When a neutral Sn-site vacancy (VSn) (13-fold site) in monoclinic Yb2Au3Sn2 [C2/m] (42-atom host supercell) is calculated with r2SCAN, the mean outward displacement of first-shell atoms from the defect site is -0.124 Å and the maximum host-atom displacement is 0.725 Å. We ran PBEsol on a neutral Sc-site vacancy (VSc) (next to 3 As, 2 S and 1 Se) in monoclinic Sc6As3SeS2 [C2/m] (36-atom cell, μ_i = μ_i(pure element)) and found that its ΔE_f is 2.63 eV. We ran HSE06 on the (101) surface of tetragonal Li4SSe [P4/mmm] (6.7 Å thin film) and found that its electron affinity (EA) is 1.13 eV. We ran r2SCAN on rhombohedral Fe6Si [R-3m] and found that its unit-cell parameter a is 4.022 Å and its unit cell dimension c is 17.19 Å. When a neutral N interstitial in Mg2TiSn [P4/mmm] (32-atom cell, from the pure elements) is calculated with HSE06 (remark: doubtful: it includes the strain energy of another functional's geometry), the ΔE_f is -1.94 eV. When Pb substituting for Nb in Mg4ZrNb3N8 [R-3m] (1 in 6) is calculated with r2SCAN, the ΔE_sub is 6.44 eV. When monoclinic Ga6PAs5 [C2] is calculated with HSE06, the cell volume per atom is 22.5 Å³ per atom. When Pb replacing In (PbIn) (3-fold site) in rhombohedral indium(I) sulfide [R-3m] (1 out of 16) is calculated with LDA, the electronic density of states near the Fermi level (within about 0.4 eV) is 0.348 states/eV per atom. We ran r²SCAN+rVV10 on Pb substituting for Ti in ZrTiTa2Si8 [Pmm2] (1 in 4) and found that its electronic density of states near the Fermi level (within about 0.4 eV) is 0.351 states/eV per atom. We ran r2SCAN on Fe substituting for Ni in NiAgCu2 [P4/mmm] (1 in 8) and found that its ΔE_sub is 0.26 eV. We ran LDA on the (010) surface of CsTlCu2Cl4 [I222] (11.9 Å film) and found that its theoretical lowest direct band-gap energy E_dir is 3.033 eV. When hexagonal Sc2Co3In [P63/mmc] is calculated with PET-OMat-S (machine-learned potential), the arithmetic mean of the Voigt and Reuss shear moduli is 28.86 GPa, the polycrystalline Young's modulus (Hill) is 79.78 GPa, the elastic stiffness c11 is 173.9 GPa, the elastic stiffness c12 is 70.58 GPa, the elastic stiffness c13 is 86.95 GPa and the elastic stiffness c33 is 182.7 GPa. When tetragonal Zn2SeTe [I-42d] is calculated with HSE06, the unit-cell parameter a is 5.924 Å, the unit cell dimension c is 11.83 Å, the density is 5.395 g/cm^3, the mean nearest-neighbor separation is 2.526 Å and the shortest interatomic distance is 2.486 Å. When the (10-10) surface of hexagonal ThNiAl [P-62m] (12.0 Å thin film) is calculated with r2SCAN, the E_surf is 1.59 J/m². When monoclinic Zr4SeS [C2/m] is calculated with PET-OMAD-S (machine-learned potential), the speed of sound (shear waves, polycrystal) is 2.760 km/s and the Debye characteristic temperature from elastic data is 335.8 K. When BaInVF6 [P3m1] is calculated with r2SCAN, the largest on-site spin moment is 1.635 μB. We ran r2SCAN on P replacing O (PO) (3-fold site) in monoclinic yttrium niobate (1 out of 16) and found that its net μ_spin per cell is 1 μB and its largest on-site spin moment is 0.425 μB. When monoclinic nickel phosphorus triselenide [C2/m] is calculated with GAM (remark: not the ground state), the net spin moment is 0.35 Bohr magnetons per atom. We ran HSE06+D3(BJ) on Mg replacing Se (MgSe) (site 2 of 2) in 3R-indium monoselenide (1 out of 14) and found that its theoretical largest spacing between adjacent energy levels near the Fermi level is 0.625 eV and its theoretical HOMO-LUMO gap is 0.000 eV. Measurements on undoped InSe (γ, R3m) find a band gap of 1.29 eV. We ran PBEsol on the (100) surface of tetragonal AlBN2 [P-4m2] (4.2 Å thin film) and found that its valence band maximum below the vacuum level is 5.42 eV. We ran HSE06 on orthorhombic MnSbSe2Br [Pnma] (remark: not the ground state) and found that its net spin moment is 1.00 Bohr magnetons per atom. When monoclinic CdIn2SnAsP3 [Cm] is calculated with PBEsol, the bulk modulus K is 63 GPa. We ran PBEsol on Al replacing Zn (AlZn) in tetragonal ZnNi2Se4 [I41/amd] (1 out of 4) and found that its ΔE_sub is -0.41 eV. We ran PBEsol on tetragonal Pb4CdS5 [I4/m] and found that its cell volume per atom is 24.5 Å³ per atom.